Calculated properties

crystal  symmetry  theory  result
orthorhombic La<sub>6</sub>ZnGa<sub>5</sub>  Immm  r²SCAN  gallium 4s occupation number per atom 1.2; occupied Ga 4s band centre relative to E<sub>F</sub> -5.80 eV; gallium 4p occupation number per atom 2.0; occupied Ga 4p band centre relative to E<sub>F</sub> -1.32 eV
Zn2MnWO6  P2_1/c  r²SCAN+U  maximum spin moment within an atomic sphere 4.12 μ_B; energy difference E<sub>non</sub>-AM − E<sub>AM</sub> between the most stable non-altermagnetic and altermagnetic orders -2.5 meV per magnetic atom
orthorhombic Li<sub>4</sub>Zn(NH<sub>2</sub>)<sub>6</sub>  C222<sub>1</sub>  r²SCAN shifted to the HSE06 gap  optical absorption edge at 1 μm⁻¹ (direct transitions only) 4.43 eV; calculated offset of the absorption onset above the band gap 0.04 eV; optical absorption edge at 10 μm⁻¹ (direct transitions only) 5.93 eV; α<sub>direct</sub> at λ = 589 nm 0.00 per μm; limiting efficiency of a 0.5-micrometre-thick solar cell based on the direct absorption spectrum 0.0 %
Tl3VO4  Imm2  r²SCAN  thallium 6s occupation number per atom 1.7; normalized first moment of the occupied Tl 6s projected density of states about the VBM -3.27 eV; thallium 6p occupation number per atom 0.7; normalized first moment of the occupied Tl 6p projected density of states about the VBM -3.01 eV; vanadium 3d occupation number per atom 3.0; normalized first moment of the occupied V 3d projected density of states about the VBM -3.33 eV
trigonal Ra<sub>2</sub>SrN<sub>2</sub>  P-3m1  r²SCAN+rVV10  interband imaginary permittivity ε″ at 0.5 eV 3.3; interband imaginary permittivity ε″ at 0.75 eV 4.6; interband imaginary permittivity ε″ at 1 eV 7.6; interband imaginary permittivity ε″ at 1.25 eV 8.8; interband imaginary permittivity ε″ at 1.5 eV 14; interband imaginary permittivity ε″ at 2 eV 8.5
trigonal BaMgCr<sub>2</sub>O<sub>8</sub>  P-3m1  r²SCAN  V/N 15.4 Å^3/atom
tetragonal BiGaO<sub>3</sub>  P4mm  r²SCAN shifted to the HSE06 gap  n<sub>∞</sub> 2.26; optical dielectric constant 5.11; refractive index at 589 nm 2.34; double refraction at long wavelengths 0.148; optical birefringence at 589 nm 0.177; V-number 21
Rh5Be7  Immm  r²SCAN  optical absorption per unit volume of a small spherical particle in water between 400 and 700 nm 15 μm²/μm³; optical absorption per unit volume of a small spherical particle in water between 700 and 1350 nm 6.6 μm²/μm³